Calculated properties

With LAK on r2SCAN geometries, we obtain for an H that isn't a hydroxyl's at interstitial H (charge 0; with a neutral H atom or a hole on O) in amorphous InGaZnO4 with a low mass density of 4.75 g cm⁻³ (remark: a learned potential made the glass; such forms are almost never the stable ones; some sites aren't minima in HSE06; most sites ionize in HSE06) an isotropic ¹H hyperfine coupling (mean over 7 sites) of 776 MHz, an isotropic ¹H hyperfine coupling (lowest of 7 sites) of 489 MHz, an isotropic ¹H hyperfine coupling (highest of 7 sites) of 1154 MHz and a scatter (1σ) of the isotropic ¹H hyperfine coupling (over 7 sites) of 241 MHz.